Calculated properties

PBEsol run on rhombohedral Al₃Ga₂BN₆ (#146), neutral B monovacancy (V(B)), 48-atom host supercell finished: cell spin magnetic moment = 3 Bohr magnetons, maximum spin magnetic moment on a single atom = 0.465 Bohr magnetons
r²SCAN run on tetragonal PtCoMn₆ (#123), Ir-on-Co substitution (Ir(Co)), 1/4 substitution (remark: doubtful: it includes the strain energy of another functional's geometry) finished: energy of substitution = -1.4 eV
r²SCAN run on rhombohedral NbAlC₂ (#166), (101̄0) surface, t_film = 9.0 Å finished: mean nearest-neighbour (NN) spacing = 2.033 Å, film thickness measured between the outermost atomic centers = 7.930 Å, shortest interatomic distance = 1.923 Å
MS-B86bl run on cubic PdRh₇ (#225), In-on-Pd substitution (In(Pd)), 1/4 substitution (remark: doubtful: it includes the strain energy of another functional's geometry) finished: energy of substitution = -0.7 eV
r²SCAN run on hexagonal AlCrTaC (#187), (112̄0) surface, t_film = 7.4 Å finished: surface energy per unit area = 2.6 J m-2
r2SCAN+D3(BJ)-ATM run on tetragonal In₂Ca₂Sr₂N (#141), (110) surface, t_film = 5.5 Å finished: density of electronic states g(E) within roughly 0.2 eV on either side of the Fermi level = 0.774 states/eV per atom
HSE06 run on trigonal BeNa₂GeAs₂ (#156), neutral Ge on the As site (Ge(As)) (next to 3 Ge), 54-atom host supercell finished: theoretical width of the largest electronic gap close to EF = 1.116 eV, theoretical gap between the highest occupied and lowest unoccupied levels = 0.000 eV
evGW0@r2SCAN run on trigonal WSnZnO₆ (#163) finished: theoretical VBM–CBM gap = 4.1 eV
LDA run on orthorhombic Sn₅In₂ (#71), (100) surface, t_film = 8.5 Å (remark: doubtful: it includes the strain energy of another functional's geometry) finished: surface energy per unit area = 0.5 J m-2
N12 run on triclinic TiHf₃Sr₄O₁₂ (#2), N-on-O substitution (N(O)) (site 5 of 6), 1/24 substitution finished: cell spin magnetic moment = 1 Bohr magnetons, maximum spin magnetic moment on a single atom = 0.558 Bohr magnetons
r²SCAN run on hexagonal Ni₅Mo (#189), (101̄0) surface, t_film = 15.1 Å finished: work function = 4.8 eV
HSE06+D3(BJ) run on orthorhombic ZrW₂MoS₆Te₂ (#44) (remark: doubtful: it includes the strain energy of another functional's geometry) finished: heat of formation = -0.9 eV/atom
LDA run on orthorhombic InHg₂CuS₄ (#31), Zn-on-Cu substitution (Zn(Cu)), 1/4 substitution (remark: doubtful: it includes the strain energy of another functional's geometry) finished: energy of substitution = -0.1 eV
r²SCAN run on HfTi3Bi2P2 (P3m1), (11-20) surface, 7.3 Å film finished: mean nearest-neighbour (NN) spacing = 2.507 Å, film thickness measured between the outermost atomic centers = 6.309 Å, shortest interatomic distance = 2.361 Å
PBEsol run on tetragonal AgPd₂Ti₂ (#127), (100) surface, t_film = 14.8 Å finished: density of electronic states g(E) within roughly 0.2 eV on either side of the Fermi level = 1.139 states/eV per atom
PBEsol run on tetragonal AlZn (#123), (110) surface, t_film = 11.9 Å finished: surface energy per unit area = 1.1 J m-2